Simulation summary

When TiSi2 thermal ALD using Ti(CH3)Cl3 as the first precursor and SiH4 as the second, on the Si/Ti-terminated C54-TiSi2(131) substrate (a < b < c) (doses: 10 Pa for 2 s then 100 Pa for 10 s, with 5 s purges) is calculated with a mean-field microkinetic model on RPBE//rev-vdW-DF2 (worse than guessing on published processes) (remark: this model missed its lab check; growth from the precursor alone may be false; the model has no sink for the precursor's carbon, so any that stays limits growth; saturation is unsure, as dense layers rebuild the surface; no growth of TiSi2, with solid C favoured; that may be false, as this functional puts deposition too far uphill), the net Si deposition per ALD cycle at 400 °C is 0.00 atoms/nm² and the net Ti deposition per ALD cycle at 400 °C is 0.00 atoms/nm².
We ran a mean-field microkinetic model on r²SCAN+rVV10//rev-vdW-DF2 (worse than guessing on published processes) on thermal ALD of TiSi on Si-terminated TiSi(210) (axes b < c < a) from TiCpCl3, then SiHCl3, then H2 (doses: 10 Pa for 2 s then 100 Pa for 10 s then 100 Pa for 10 s, with 5 s purges) (remark: this model missed its lab check; the model has no sink for the precursor's carbon, so any that stays limits growth; some by-products' volatility is assumed; self-limited growth, with solid TiC favoured) and found that its net Si deposition per ALD cycle at 400 °C is 0.41 atoms/nm² and its net Ti deposition per ALD cycle at 400 °C is 0.41 atoms/nm².